Ta₇Cr₆ (space group R3̄m, #166) / MACE-MPA-0 (machine-learned potential) (remark: without LO-TO splitting) / top optical phonon 250 cm⁻¹
Cd₃HgS₂Te₂ (space group P3m1, #156) / PBEsol (remark: without LO-TO splitting) / top optical phonon 273 cm⁻¹
Ir2O2F3 (space group C2/c) / PBEsol (remark: without LO-TO splitting) / top optical phonon 776 cm⁻¹
La₂Sc₂Ge₂N (space group I4/mmm, #139) / PET-OMat-S (machine-learned potential) (remark: without LO-TO splitting) / top optical phonon 436 cm⁻¹
CaLaPTe (space group R3m, #160) / SevenNet-0 (machine-learned potential) (remark: without LO-TO splitting) / top optical phonon 222 cm⁻¹
Fe₂CoPtNi₂ (space group P4mm, #99) / PBEsol (remark: without LO-TO splitting) / top optical phonon 285 cm⁻¹
SnGeSSe (space group Pmmn) / PET-OMat-S (machine-learned potential) (remark: without LO-TO splitting) / top optical phonon 223 cm⁻¹
Ta₂VO₆ (space group C2/m, #12) / PBEsol (remark: without LO-TO splitting) / top optical phonon 791 cm⁻¹
ScAg₂Zn (space group P4mm, #99) / PBEsol (remark: without LO-TO splitting) / top optical phonon 201 cm⁻¹
Zr₂AuAg (space group I4/mmm, #139) / EAM (force field) (remark: without LO-TO splitting) / top optical phonon 182 cm⁻¹
Ti5In4Al (space group P4/mmm) / PBEsol (remark: without LO-TO splitting) / top optical phonon 321 cm⁻¹
Ca2RuGa3 (space group P63/mmc) / PBEsol (remark: without LO-TO splitting) / top optical phonon 241 cm⁻¹
Mn2Fe3Ni2 (space group C2/m) / MEAM (force field) (remark: not the ground state; without LO-TO splitting) / top optical phonon 257 cm⁻¹
HfV₂P (space group Cmcm, #63) / PBEsol (remark: without LO-TO splitting) / top optical phonon 462 cm⁻¹
Sc3AuGa2 (space group P4/mmm) / SOGGA (remark: without LO-TO splitting) / top optical phonon 243 cm⁻¹
MnRuIrGe (space group F4̄3m, #216) / PET-OMat-S (machine-learned potential) (remark: without LO-TO splitting) / top optical phonon 242 cm⁻¹
Cs₂LiIrBr₆ (space group P3̄m1, #164) / PET-OMAD-S (machine-learned potential) (remark: without LO-TO splitting) / top optical phonon 277 cm⁻¹
BaZnSe2 (space group Pnma) / PET-MAD-S 1.6 (machine-learned potential) (remark: without LO-TO splitting) / top optical phonon 265 cm⁻¹
Zr₂TaRh (space group P4/mmm, #123) / PBEsol (remark: without LO-TO splitting) / top optical phonon 213 cm⁻¹
InAl₄P₃Sb₂ (space group R3m, #160) / PET-OMAD-S (machine-learned potential) (remark: without LO-TO splitting) / top optical phonon 422 cm⁻¹
MgLaPdAg (space group R3m, #160) / PBEsol (remark: without LO-TO splitting) / top optical phonon 268 cm⁻¹
Fe₅Ir (space group Cmmm, #65) / PBEsol (remark: without LO-TO splitting) / top optical phonon 313 cm⁻¹
SrLaAsS (space group R3m) / MACE-MPA-0+D3(BJ) (machine-learned potential) (remark: without LO-TO splitting) / top optical phonon 212 cm⁻¹
Cd₄ZnO₅ (space group R3m, #160) / MACE-MPA-0 (machine-learned potential) (remark: without LO-TO splitting) / top optical phonon 504 cm⁻¹
Ta₄W₃Mo₄ (space group C2/m, #12) / PBEsol (remark: without LO-TO splitting) / top optical phonon 236 cm⁻¹
CaNiSi3 (space group I4mm) / PET-OMat-S (machine-learned potential) (remark: without LO-TO splitting) / top optical phonon 374 cm⁻¹
Ni4CuSn (space group C2/m) / MACE-MPA-0 (machine-learned potential) (remark: without LO-TO splitting) / top optical phonon 239 cm⁻¹
Mn₂Fe₂Co (space group R3̄m, #166) / MEAM (force field) (remark: without LO-TO splitting) / top optical phonon 286 cm⁻¹
CaNi2Cu4 (space group I4/mmm) / PBEsol (remark: without LO-TO splitting) / top optical phonon 290 cm⁻¹
Na3GaI4 (space group I4/mmm) / MACE-MPA-0 (machine-learned potential) (remark: without LO-TO splitting) / top optical phonon 108 cm⁻¹
HfRhAs (space group P6̄2m, #189) / PET-MAD-S 1.6 (machine-learned potential) (remark: without LO-TO splitting) / top optical phonon 253 cm⁻¹
NbAu₂ (space group I4/mmm, #139) / rVV10+SOC (remark: without LO-TO splitting) / top optical phonon 189 cm⁻¹